Simulation summary

According to HSE12s, TaVO5 (P-1) has a calculated minimum direct band gap of 3.470 eV.

According to r2SCAN+D4, ZnGa2O4 (Imma) has a volume of 10.2 A^3/atom.

At the GGA-PBEsol level, Ag2CdSiTe4 (I-42m) (remark: doubtful: the gap is so narrow that the bands may be inverted) shows a hole effective mass (harmonic mean over directions) of 0.093 m_e.

At the r²SCAN level, MgAg2SnSe4 (I-4) shows an E_f of -0.59 eV atom⁻¹.